r²SCAN run on Sr4TeSe3 in R-3m (remark: without LO-TO splitting) finished: highest zone-center phonon = 186 cm-1